Within PBE+U, the iron manganese oxide Fe₄MnO₈ (space group C2/m) is found to have a net magnetic moment of 0.23 μB per atom. Within PBE+D3(BJ), WMo2S6 (space group P3m1) (-2% uniaxial strain along [11-20]) is found to have a lattice constant a of 3.149 Å, a lattice constant c of 18.08 Å, a density of 6.153 g/cm³, a mean distance to the nearest neighbour of 2.391 Å, a shortest distance from W to its first shell of neighbours of 2.396 Å and a longest distance from W to its first shell of neighbours of 2.413 Å. tetrairon nitride (space group P4̄3m) was studied in revTPSS, where its density of states within about 0.2 eV of the Fermi level equals 0.969 states/eV per atom, its spin polarisation near the Fermi level equals -57.98 % and its largest spin moment on one atom equals 2.288 μB. As measured, Fe4N (Pm-3m) has an ordered moment of 2 μB (for Fe, face-centre site). Ir3ZnN (space group Pm-3m) was studied in RPBE, where its theoretical band gap equals 0.00 eV.